DFT results

Calculations on Ca3IrO6 (R-3) with r2SCAN meta-GGA yield an electron density of states mass of 7.0 m_e, an effective density of conduction states at 300 K of 4.6e+20 per cm³, a distance to the next conduction band of its spin of 0.01 eV, a distance to the conduction bottom of the other spin of 0.05 eV, a hole mass of 7.9 m_e and a hole density of states mass of 10 m_e.

Calculations on Li2Ag4P6O18·2H2O (P-1) with r2SCAN meta-GGA yield an electron density of states mass of 0.59 m_e, an effective density of conduction states at 300 K of 1.1e+19 per cm³, a distance to the next conduction band of 1.78 eV, a hole mass of 14 m_e, a hole density of states mass of 11 m_e and an effective density of valence states at 300 K of 9.2e+20 per cm³.

Calculations on Gd2GeO5 (P21/c) with r2SCAN meta-GGA yield an electron density of states mass of 0.56 m_e, an effective density of conduction states at 300 K of 1.1e+19 per cm³, a distance to the next conduction band of its spin of 0.18 eV, a hole mass of 2.8 m_e, a hole density of states mass of 3.6 m_e and an effective density of valence states at 300 K of 1.7e+20 per cm³.

Calculations on V2PaLi3Te6 (C2/m) with r2SCAN+rVV10 yield an electron density of states mass of 32 m_e, an effective density of conduction states at 300 K of 4.5e+21 per cm³, a distance to the next conduction band of its spin of 0.06 eV, a hole mass of 6.0 m_e, a hole density of states mass of 7.7 m_e and an effective density of valence states at 300 K of 5.4e+20 per cm³.

Calculations on Li3N12H36AsSe4 (I-43m) with r2SCAN+rVV10 yield an electron density of states mass of 8.7 m_e, an effective density of conduction states at 300 K of 6.5e+20 per cm³, a distance to the next conduction band of 1.21 eV, a hole density of states mass of 44 m_e, an effective density of valence states at 300 K of 7.4e+21 per cm³ and a distance to the next valence band of 0.00 eV.

With r2SCAN+U, we obtain for BaLa2NiO5 (Immm) an electron density of states mass of 0.99 m_e, an effective density of conduction states at 300 K of 2.5e+19 per cm³, a distance to the next conduction band of its spin of 0.87 eV, a hole mass of 2.0 m_e, a hole density of states mass of 5.1 m_e and an effective density of valence states at 300 K of 2.9e+20 per cm³.

Calculations on La2CN3Cl (Cmmm) with r2SCAN meta-GGA yield an electron density of states mass of 1.1 m_e, an effective density of conduction states at 300 K of 2.7e+19 per cm³, a distance to the next conduction band of 0.60 eV, a hole mass of 1.5 m_e, a hole density of states mass of 1.7 m_e and an effective density of valence states at 300 K of 5.6e+19 per cm³.

With r2SCAN meta-GGA, we obtain for Ba2Tl2O5 (Pnma) an electron density of states mass of 1.8 m_e, an effective density of conduction states at 300 K of 6.1e+19 per cm³, a distance to the next conduction band of 0.13 eV, a hole mass of 0.64 m_e, a hole density of states mass of 0.65 m_e and an effective density of valence states at 300 K of 1.3e+19 per cm³.

Calculations on LaCrO3 (Imma) with r2SCAN+U yield an electron density of states mass of 2.1 m_e, an effective density of conduction states at 300 K of 7.8e+19 per cm³, a distance to the next conduction band of its spin of 0.10 eV, a hole mass of 4.4 m_e, a hole density of states mass of 6.0 m_e and an effective density of valence states at 300 K of 3.7e+20 per cm³.

Calculations on Rb3K(O2)4 (I-42m) with r2SCAN meta-GGA yield an electron density of states mass of 22 m_e, an effective density of conduction states at 300 K of 2.6e+21 per cm³, a distance to the next conduction band of its spin of 0.00 eV, a hole mass of 17 m_e, a hole density of states mass of 12 m_e and an effective density of valence states at 300 K of 1e+21 per cm³.

With r2SCAN meta-GGA, we obtain for GaBaGeH (P3m1) an electron density of states mass of 0.073 m_e, an effective density of conduction states at 300 K of 5e+17 per cm³, a distance to the next conduction band of 1.52 eV, a hole mass of 0.45 m_e, a hole density of states mass of 0.99 m_e and an effective density of valence states at 300 K of 2.5e+19 per cm³.

Calculations on KNaBa2(BO3)2 (C2/m) with r2SCAN meta-GGA yield an electron density of states mass of 0.67 m_e, an effective density of conduction states at 300 K of 1.4e+19 per cm³, a distance to the next conduction band of 1.78 eV, a hole mass of 3.8 m_e, a hole density of states mass of 3.9 m_e and an effective density of valence states at 300 K of 1.9e+20 per cm³.

Calculations on alpha-sodium disulfide with r2SCAN meta-GGA yield an electron density of states mass of 1.0 m_e, an effective density of conduction states at 300 K of 2.5e+19 per cm³, a distance to the next conduction band of 0.13 eV, a hole mass of 1.3 m_e, a hole density of states mass of 2.4 m_e and an effective density of valence states at 300 K of 9.5e+19 per cm³.

With r2SCAN+rVV10, we obtain for C6H2Br2N2O (P212121) an electron density of states mass of 5.5 m_e, an effective density of conduction states at 300 K of 3.3e+20 per cm³, a distance to the next conduction band of 0.00 eV, a hole mass of 13 m_e, a hole density of states mass of 11 m_e and an effective density of valence states at 300 K of 9.4e+20 per cm³.

With r2SCAN+rVV10, we obtain for MnAc2RaS5 (I4/mcm) an electron density of states mass of 0.55 m_e, an effective density of conduction states at 300 K of 1e+19 per cm³, a distance to the next conduction band of its spin of 0.16 eV, a hole mass of 2.5 m_e, a hole density of states mass of 6.0 m_e and an effective density of valence states at 300 K of 3.6e+20 per cm³.

Calculations on TlCaBiI6 (P312) with r2SCAN+rVV10 yield an electron density of states mass of 3.3 m_e, an effective density of conduction states at 300 K of 1.5e+20 per cm³, a distance to the next conduction band of 0.00 eV, a hole mass of 1.6 m_e, a hole density of states mass of 1.8 m_e and an effective density of valence states at 300 K of 6.3e+19 per cm³.